| formula | case | functional | remark | change in E_ads with respect to the pristine surface (positive = less strongly bound) [eV] |
|---|---|---|---|---|
| Ru(CO)4 adsorbed on Ru(0001) with a precoverage of 7.9 NH nm⁻² | cell cross-section 1.02 nm^2 | optB88-vdW//rev-vdW-DF2 | the same calculation in rev-vdW-DF2 missed its lab check on clean surfaces; a ligand is bound by another atom than usual; the layer rearranges into a higher form than its reference, and a lower one may exist; an adsorbed state may be short-lived; it may split as it lands | 0.72 |